Crystal; Space group; Method; Result
AgGe₂SbTe₄; P4/mmm, no. 123; r2SCAN+rVV10; "planar-surface αs 23 %; plasmonic FOM (−Re ε/Im ε) at 633 nm 1.02; reflectance at 633 nm 79 %; daylight transmittance at a film thickness of 10 nm 16 %; difference in %R between polarizations (λ = 633 nm) 1 points; ⟨ε2^inter⟩ (λ = 800–2500 nm) 93.4"
AlY₂; Pnma, no. 62; DFT (r2SCAN); "planar-surface αs 45 %; plasmonic FOM (−Re ε/Im ε) at 633 nm 0.06; reflectance at 633 nm 53 %; daylight transmittance at a film thickness of 10 nm 27 %; difference in %R between polarizations (λ = 633 nm) 7 points; ⟨ε2^inter⟩ (λ = 800–2500 nm) 33.9"
CaPtSn; Pnma, no. 62; DFT (r2SCAN); "planar-surface αs 43 %; plasmonic FOM (−Re ε/Im ε) at 633 nm 0.33; reflectance at 633 nm 56 %; daylight transmittance at a film thickness of 10 nm 43 %"
ZrSi2-type hafnium disilicide; -; DFT (r2SCAN); "planar-surface αs 46 %; plasmonic FOM (−Re ε/Im ε) at 450 nm 0.00; reflectance at 450 nm 52 %; difference in %R between polarizations (λ = 450 nm) 6 points"